| Crystal | Space group | System | Theory | Remark | Result |
|---|---|---|---|---|---|
| monoclinic Cs₂TaBr₂I₄ | C2/m | - | r²SCAN | - | density of states N(E) averaged over approximately E_F ± 0.2 eV 0.897 states/eV per atom |
| trigonal Cu₂HfP₂ (copper hafnium phosphide) | P-3m1 | (10-11) facet, 8.6 Å thick film | r2SCAN+SOC | - | density of states N(E) averaged over approximately E_F ± 0.2 eV 0.403 states/eV per atom |
| Pt3Si | Pnma | (100) surface, 8.3 Å film | r²SCAN | - | density of states N(E) averaged over approximately E_F ± 0.2 eV 0.510 states/eV per atom |
| monoclinic Sr₂PdGe₂ (strontium palladium germanide) | C2/m | (010) facet, 8.8 Å thick film | PBEsol | - | density of states N(E) averaged over approximately E_F ± 0.2 eV 0.484 states/eV per atom |
| tetragonal CaIr₂SiGe | P4/nmm | - | HSE06 | - | density of states N(E) averaged over approximately E_F ± 0.2 eV 0.370 states/eV per atom |
| Y2Ni2Sn | - | (010) film, about 11 Å thick | rMS-RPBEl | - | density of states N(E) averaged over approximately E_F ± 0.2 eV 0.703 states/eV per atom |
| Hf2CN | P4/nmm | (110) surface, 9.1 Å film | AM05 | - | density of states N(E) averaged over approximately E_F ± 0.2 eV 0.141 states/eV per atom |
| rhombohedral PtPdAgB (platinum palladium silver boride) | R3m | (11-20) facet, 7.7 Å thick film | HSE06 | - | density of states N(E) averaged over approximately E_F ± 0.2 eV 0.201 states/eV per atom |
| rhombohedral HfV₃C₄ (hafnium vanadium carbide) | R-3m | (11-20) facet, 6.0 Å thick film | r²SCAN | - | density of states N(E) averaged over approximately E_F ± 0.2 eV 0.502 states/eV per atom |
| hexagonal La-Rh-Ni-Sn compound La₃Rh₂NiSn₃ | P-62m | - | PBEsol | - | density of states N(E) averaged over approximately E_F ± 0.2 eV 0.577 states/eV per atom; G_VRH 43.29 GPa; Young's modulus (Voigt–Reuss–Hill average) 113.6 GPa; C11 147.8 GPa; C12 71.75 GPa; C13 77.58 GPa |
| rhombohedral Sc-Rh-In-Ga compound Sc₄RhInGa₂ | R-3m | - | PBEsol | - | density of states N(E) averaged over approximately E_F ± 0.2 eV 0.521 states/eV per atom; G_VRH 34.18 GPa; Young's modulus (Voigt–Reuss–Hill average) 91.40 GPa; C11 150.6 GPa; C12 75.83 GPa; C13 52.34 GPa |
| trigonal Mg-Pd-Cu compound MgPd₃Cu₂ | P-3m1 | (10-10) facet, 11.1 Å thick film | PBEsol | - | density of states N(E) averaged over approximately E_F ± 0.2 eV 0.279 states/eV per atom |
| Sc4PdGa3 | P4/mmm | - | PBEsol | - | density of states N(E) averaged over approximately E_F ± 0.2 eV 0.448 states/eV per atom; G_VRH 37.60 GPa; Young's modulus (Voigt–Reuss–Hill average) 99.42 GPa; C11 116.1 GPa; C12 85.24 GPa; C13 81.48 GPa |
| La3P2S | P-3m1 | (11-20) surface, 6.3 Å film | r²SCAN | - | density of states N(E) averaged over approximately E_F ± 0.2 eV 0.420 states/eV per atom |
| Pd4Au4Ag | I4/mmm | (100) surface, 16.9 Å film | HSE06 | - | density of states N(E) averaged over approximately E_F ± 0.2 eV 0.347 states/eV per atom |
| tetragonal Mg-Sc-Ru compound Mg₃Sc₄Ru | P4/mmm | (110) facet, 11.4 Å thick film | r²SCAN | doubtful | density of states N(E) averaged over approximately E_F ± 0.2 eV 0.998 states/eV per atom |
| PdSnSe₂ (palladium tin selenide) | - | (11-20) surface slab, approximately 8 Å thick, indexed in the ordered unit cell, with Fe on the outermost Sn sites | PBEsol | - | density of states N(E) averaged over approximately E_F ± 0.2 eV 0.540 states/eV per atom; spin polarization P close to the Fermi level 9.82 %; maximum atom-resolved spin moment 2.583 μ_B |
| tetragonal Ti-V-Mn compound TiV₅Mn₄ | P4/mmm | - | HSE06 | - | density of states N(E) averaged over approximately E_F ± 0.2 eV 0.359 states/eV per atom |
| tetragonal UNCl | P4/nmm | (100) facet, 15.3 Å thick film | PBEsol | doubtful | density of states N(E) averaged over approximately E_F ± 0.2 eV 1.833 states/eV per atom; spin polarization P close to the Fermi level 99.39 % |
| tetragonal BaIrRhB₂ (barium iridium rhodium boride) | I-4m2 | (100) facet, 5.8 Å thick film | PBEsol | - | density of states N(E) averaged over approximately E_F ± 0.2 eV 0.497 states/eV per atom |
| tetragonal Y₂ZrSb₃ (yttrium zirconium antimonide) | I4/mmm | (001) facet, 9.0 Å thick film | PBEsol | - | density of states N(E) averaged over approximately E_F ± 0.2 eV 0.362 states/eV per atom |
| tetragonal HfMoN (hafnium molybdenum nitride) | P4/nmm | (110) facet, 9.0 Å thick film | r²SCAN | - | density of states N(E) averaged over approximately E_F ± 0.2 eV 0.310 states/eV per atom |
| hexagonal CoAl₆Ge₂ (cobalt aluminum germanide) | P-62m | - | LDA | - | density of states N(E) averaged over approximately E_F ± 0.2 eV 0.232 states/eV per atom |
| Y2RhSi2 | C2/m | (010) surface, 8.3 Å film | HSE06 | - | density of states N(E) averaged over approximately E_F ± 0.2 eV 0.493 states/eV per atom |
| tetragonal LaRu₂Si₂N | I4/mmm | (100) facet, 10.2 Å thick film | HSE06 | - | density of states N(E) averaged over approximately E_F ± 0.2 eV 0.273 states/eV per atom |
| tetragonal V-Ru-Ir compound V₄Ru₄Ir₅ | I4/m | (100) facet, 9.7 Å thick film | r2SCAN+SOC | - | density of states N(E) averaged over approximately E_F ± 0.2 eV 0.939 states/eV per atom |
| hexagonal Zr-Pd-Ag compound ZrPdAg | P6₃/mmc | (10-10) facet, 12.3 Å thick film | r²SCAN | - | density of states N(E) averaged over approximately E_F ± 0.2 eV 0.731 states/eV per atom |
| monoclinic Ta₃NbC (tantalum niobium carbide) | C2/m | (110) facet, 6.3 Å thick film | r²SCAN | - | density of states N(E) averaged over approximately E_F ± 0.2 eV 0.780 states/eV per atom |
| tetragonal Mg-Ag-In compound Mg₄AgIn₅ | P4/mmm | (110) facet, 4.5 Å thick film | r²SCAN | doubtful | density of states N(E) averaged over approximately E_F ± 0.2 eV 0.439 states/eV per atom |
| tetragonal La-Y-Ga compound LaYGa₂ | P4/mmm | (110) facet, 10.2 Å thick film | HSE06 | - | density of states N(E) averaged over approximately E_F ± 0.2 eV 0.491 states/eV per atom |
| orthorhombic Nb-Co-Cu compound Nb₂Co₃Cu | Ama2 | (010) facet, 8.2 Å thick film | HSE06 | - | density of states N(E) averaged over approximately E_F ± 0.2 eV 0.419 states/eV per atom; spin polarization P close to the Fermi level 0.95 %; maximum atom-resolved spin moment 2.164 μ_B |
| Rh-Ni-Al compound RhNiAl₂ | - | (110) surface slab, roughly 12 Å in thickness, outermost Al sites occupied by Ga | HSE06 | - | density of states N(E) averaged over approximately E_F ± 0.2 eV 0.370 states/eV per atom |